{"compound": "NiFe", "space_group": "R-3m", "system": "(10-10) surface, film 5.7 angstroms in thickness", "method": "DFT-PBEsol", "surface energy [J/m2]": 2.66}
{"compound": "Cd2Zn3S3Se2", "space_group": "R3m", "system": "(11-20) surface, film 8.0 angstroms in thickness", "method": "DFT-PBEsol", "surface energy [J/m2]": 0.37}
{"compound": "MgSiO3", "space_group": "C2/m", "system": "(100) surface, film 15.6 angstroms in thickness", "method": "DFT-PBE", "surface energy [J/m2]": 0.92}
{"compound": "rutile TiO2", "system": "(100) surface, film 4.6 angstroms in thickness", "method": "revPBE", "remark": "doubtful: it includes the strain energy of another functional's geometry", "surface energy [J/m2]": 0.44, "observed": "TiO2 (rutile, P42/mnm): mean surface energy = 2.2 J/m² (surface enthalpy)"}
{"compound": "In4GaAs5", "space_group": "Imm2", "system": "(100) surface, film 4.3 angstroms in thickness", "method": "CHGNet 0.3.0 (machine-learned potential)", "surface energy [J/m2]": 0.18}
{"compound": "Ga2Al3As5", "space_group": "Imm2", "system": "(100) surface, film 6.1 angstroms in thickness", "method": "DFT-PBE", "surface energy [J/m2]": 0.70}
{"compound": "α-PbO2-type SnO2", "space_group": "Pbcn", "system": "(100) surface, 4.8 Å film", "method": "DFT-PBEsol", "surface energy [J/m2]": 1.66}
{"compound": "alpha-cristobalite SiO2", "system": "(001) surface, film 8.8 angstroms in thickness", "method": "DFT-PBE", "remark": "doubtful: it includes the strain energy of another functional's geometry", "surface energy [J/m2]": 1.91, "observed": "SiO2 (phase not stated): mean surface energy = 0.307 J/m² (silica)"}
{"compound": "AuCuSn2", "space_group": "P-3m1", "system": "(10-10) surface, film 3.7 angstroms in thickness", "method": "DFT-PBEsol", "remark": "doubtful: it includes the strain energy of another functional's geometry", "surface energy [J/m2]": 0.78}
{"compound": "YInN2", "space_group": "P4/mmm", "system": "(110) surface, film 4.8 angstroms in thickness", "method": "DFT (LDA)", "remark": "doubtful: it includes the strain energy of another functional's geometry", "surface energy [J/m2]": 1.07}
{"compound": "TiGe2O6", "space_group": "C2", "system": "(001) surface, 5.9 Å film", "method": "PBE+U", "remark": "doubtful: it includes the strain energy of another functional's geometry", "surface energy [J/m2]": 1.38}
{"compound": "γ-TiCu", "space_group": "P4/nmm", "system": "(110) surface, film 4.4 angstroms in thickness", "method": "DFT-PBE", "surface energy [J/m2]": 1.77}
{"compound": "rock-salt SnTe", "space_group": "Fm-3m", "system": "(001) surface, film 19.2 angstroms in thickness", "method": "SCAN", "remark": "doubtful: it includes the strain energy of another functional's geometry", "surface energy [J/m2]": 0.17}
{"compound": "Al2BP3", "space_group": "I-4m2", "system": "(100) surface, film 3.6 angstroms in thickness", "method": "PBE+D3", "remark": "doubtful: it includes the strain energy of another functional's geometry", "surface energy [J/m2]": 0.87}
{"compound": "CuGaSTe", "space_group": "R3m", "system": "(11-20) surface, film 4.0 angstroms in thickness", "method": "PET-OMAD-S+D3(BJ) (machine-learned potential)", "surface energy [J/m2]": 0.53}
{"compound": "TiWSi4", "space_group": "F222", "system": "(110) surface, film 6.1 angstroms in thickness", "method": "PET-OMat-S (machine-learned potential)", "surface energy [J/m2]": 2.36}